Computed values

## SrCo2As2 in I4/mmm, (101) surface, 7.4 Å film
DFT-PBE results
density of states within about 0.2 eV of the Fermi energy: 0.572 states/eV per atom

## 1T'-TaTe2, isolated sheet, 1 monolayer
DFT (LDA) results
remark: doubtful
density of states within about 0.2 eV of the Fermi energy: 0.520 states/eV per atom

## Cr2Tl in I4/mmm, (100) surface, 4.5 Å thick
vdW-DF-cx results
remark: doubtful
density of states within about 0.2 eV of the Fermi energy: 0.939 states/eV per atom

## LiAg, (110) film, about 13 Å thick, with Ti for the outermost Li
DFT-r2SCAN results
remark: doubtful
density of states within about 0.2 eV of the Fermi energy: 0.690 states/eV per atom

## ZrTiSi4 in Amm2, (010) surface, 5.4 Å film
DFT-r2SCAN results
density of states within about 0.2 eV of the Fermi energy: 0.732 states/eV per atom

## Hf4CN3 in C2/m
DFT-PBE results
density of states within about 0.2 eV of the Fermi energy: 0.270 states/eV per atom

## CuAl2 in Cmmm, (010) surface, 17.4 Å film
PW91 results
density of states within about 0.2 eV of the Fermi energy: 0.340 states/eV per atom

## K in Im-3m, (111) surface, 16.6 Å film
revPBE results
remark: doubtful: the k-mesh, or the interpolation on it, may be too coarse
density of states within about 0.2 eV of the Fermi energy: 0.747 states/eV per atom